DFT results

| Formula | Symmetry | System | Theory | Remark | Result |
|---|---|---|---|---|---|
| potassium pentafluoroaluminate | P4/mmm | neutral K_i, 32-atom simulation cell | DFT-PBEsol | doubtful | cell spin magnetic moment 0.111 μ_B; largest atomic spin magnetic moment 0.001 μ_B |
| Ga2Al2SbPAs2 | Fmm2 | neutral P vacancy, 32-atom cell | DFT-PBEsol | doubtful | cell spin magnetic moment 0.257 μ_B; largest atomic spin magnetic moment 0.013 μ_B |
| cubic lithium bismuthide | - | neutral V_Bi, 32-atom simulation cell | WC | doubtful: the moment doesn't fit the electron count, so bands are partly filled on this k-mesh | cell spin magnetic moment 0.556 μ_B; largest atomic spin magnetic moment 0.004 μ_B |
| GaAlB3N5 | R3m | Sn_Al, sublattice concentration 1/4 | DFT (LDA) | doubtful | cell spin magnetic moment 0.112 μ_B; largest atomic spin magnetic moment 0.043 μ_B |
| InSi2VO8 | I-4m2 | neutral v_Si (site 1 of 2), 36-atom simulation cell | DFT-PBE | - | cell spin magnetic moment 3.998 μ_B; largest atomic spin magnetic moment 0.956 μ_B |
| Na6O2BrCl | Fm-3m | neutral Br vacancy, 40-atom cell | DFT (r2SCAN) | - | cell spin magnetic moment 1 μ_B; largest atomic spin magnetic moment 0.016 μ_B |
| LiMn2InTe4 | I-42m | neutral Mn vacancy, 32-atom cell | DFT (r2SCAN) | - | cell spin magnetic moment 2.996 μ_B; largest atomic spin magnetic moment 4.352 μ_B |
| ordered Sn0.5Si0.5O2 | P21 | P_O (site 7 of 8), sublattice concentration 1/16 | r2SCAN+D3(BJ) | - | cell spin magnetic moment 1 μ_B; largest atomic spin magnetic moment 0.325 μ_B |
| CdMgSSe | Pmm2 | As_S, sublattice concentration 1/8 | DFT-PBEsol | - | cell spin magnetic moment 1 μ_B; largest atomic spin magnetic moment 0.299 μ_B |
| LiMnNbO4 | P4322 | F_O (site 1 of 2), sublattice concentration 1/16 | DFT-PBE | - | cell spin magnetic moment 19 μ_B; largest atomic spin magnetic moment 4.355 μ_B |
| ordered Sc0.75Al0.25N | R-3m | neutral V_Sc (site 1 of 2), 32-atom simulation cell | DFT (r2SCAN) | doubtful: the moment doesn't fit the electron count, so bands are partly filled on this k-mesh | cell spin magnetic moment 2.022 μ_B; largest atomic spin magnetic moment 0.212 μ_B |
| GeSi2N4 | P21/m | neutral N_i, 28-atom simulation cell | DFT-PBEsol | - | cell spin magnetic moment 1 μ_B; largest atomic spin magnetic moment 0.438 μ_B |
| 2H-tungsten diselenide | - | neutral V_W, 24-atom simulation cell | DFT (LDA) | doubtful: the moment doesn't fit the electron count, so bands are partly filled on this k-mesh | cell spin magnetic moment 0.569 μ_B; largest atomic spin magnetic moment 0.095 μ_B |
| rhombohedral lithium niobate | R3c | neutral V_Li, 40-atom simulation cell | DFT-PBE | - | cell spin magnetic moment 1 μ_B; largest atomic spin magnetic moment 0.110 μ_B |
| Al4P3As | I-42m | Ge substituting for As, under -0.5% of biaxial strain in the (001) plane, 1 in 4 | hybrid DFT (HSE06) | doubtful | cell spin magnetic moment 1 μ_B |
| In3Al3As2Sb4 | P3m1 | neutral V_Al (site 2 of 3), 48-atom simulation cell | DFT (r2SCAN) | doubtful: the moment doesn't fit the electron count, so bands are partly filled on this k-mesh | cell spin magnetic moment 0.778 μ_B; largest atomic spin magnetic moment 0.073 μ_B |
| Cs2Na2TeS | P4mm | Sb substituting for S, 1 in 4 | PBE+D3 | - | cell spin magnetic moment 1 μ_B; largest atomic spin magnetic moment 0.661 μ_B |
| InGaAl4As6 | P2 | Sn substituting for As (next to 4 Al), 1 in 12 | DFT (r2SCAN) | doubtful | cell spin magnetic moment 0.328 μ_B; largest atomic spin magnetic moment 0.095 μ_B |
| K9Te3H2F | P-3m1 | Cl_Te (site 2 of 2), sublattice concentration 1/6 | WC | - | cell spin magnetic moment 1 μ_B; largest atomic spin magnetic moment 0.196 μ_B |
| Ba2ZrTiO6 | P4mm | neutral Ba_Zr, 40-atom simulation cell | DFT-PBE | doubtful: the moment doesn't fit the electron count, so bands are partly filled on this k-mesh | cell spin magnetic moment 0.611 μ_B; largest atomic spin magnetic moment 0.079 μ_B |
| Hf5SiN8 | F-43m | neutral V_Hf (4-fold site), 28-atom simulation cell | DFT (LDA) | - | cell spin magnetic moment 2 μ_B; largest atomic spin magnetic moment 0.173 μ_B |
| Y2SSe2 | P-6m2 | Br_S, -1% biaxial strain in the (0001) plane (indexed on the ordered cell), 1 in 7 | DFT-PBEsol | doubtful: the moment doesn't fit the electron count, so bands are partly filled on this k-mesh | cell spin magnetic moment 0.503 μ_B; largest atomic spin magnetic moment 0.048 μ_B |
| tetragonal silver gallium sulfide | - | neutral V_Ag, 32-atom simulation cell | RPBE | doubtful | cell spin magnetic moment 0.012 μ_B; largest atomic spin magnetic moment 0.001 μ_B |
| HfZrO4 | Pc | F substituting for O (site 4 of 4), 12.5% F | DFT (r2SCAN) | doubtful | cell spin magnetic moment 0.999 μ_B; largest atomic spin magnetic moment 0.137 μ_B |
| InAlAs2 | R3m | Sn substituting for As (next to 1 Al and 3 In), 25% Sn | DFT (r2SCAN) | doubtful | cell spin magnetic moment 0.306 μ_B; largest atomic spin magnetic moment 0.119 μ_B |
| double perovskite Ba2CoWO6 | - | neutral V_Ba, 30-atom simulation cell | DFT-PBEsol | - | cell spin magnetic moment 11 μ_B; largest atomic spin magnetic moment 2.832 μ_B |
| rubidium chloride | Cmmm | Ba_Rb, doped with 25% barium and biaxially strained by -1.2% in the (110) plane | MS2 | doubtful | cell spin magnetic moment 0.966 μ_B |
| In4GaP3As2 | Cm | neutral P_i, 30-atom simulation cell | DFT (LDA) | doubtful | cell spin magnetic moment 0.334 μ_B; largest atomic spin magnetic moment 0.055 μ_B |
| willemite-II silicon nitride | - | neutral V_N, 28-atom simulation cell | mBJ | - | cell spin magnetic moment 1 μ_B; largest atomic spin magnetic moment 0.103 μ_B |
| ordered AlP0.5As0.5 | Pmn21 | neutral V_Al (next to 3 As and 1 P), 32-atom simulation cell | DFT (r2SCAN) | doubtful: the moment doesn't fit the electron count, so bands are partly filled on this k-mesh | cell spin magnetic moment 2.778 μ_B; largest atomic spin magnetic moment 0.278 μ_B |
| K3ClI2 | C2/m | neutral V_Cl, +2.4% biaxial strain in the (11-20) plane of the ordered structure, 24-atom supercell | DFT-PBEsol | - | cell spin magnetic moment 1 μ_B; largest atomic spin magnetic moment 0.016 μ_B |
| TlCl | Cmcm | Se substituting for Cl, 1 in 12 | DFT (r2SCAN) | - | cell spin magnetic moment 0.998 μ_B; largest atomic spin magnetic moment 0.359 μ_B |